r²SCAN gives a chlorine interstitial in Mo₅B₃ (I4/mcm) a Cl–host binding energy for a single guest atom of -6.83 eV, a relaxation volume Ω_rel of an interstitial chlorine atom of 19.0 Å3 and a change in the cell's net magnetic moment due to a single chlorine interstitial of 0.00 Bohr magnetons.